We ran r²SCAN on Pd3Pb2Se2 (R-3m) and found that its intrinsic resistivity at 300 K is 127.5 μΩ cm.

We ran r²SCAN on SrNi<sub>2</sub>P<sub>2</sub> (I4/mmm) and found that its intrinsic resistivity at 300 K is 30.2 μΩ cm.

We ran PBEsol on LiBaAuBiP (P4/nmm) and found that its intrinsic resistivity at 300 K is 29.6 μΩ cm.

When Li<sub>2</sub>InGa (F-43m) is calculated with PBEsol, the intrinsic resistivity at 300 K is 41.5 μΩ cm.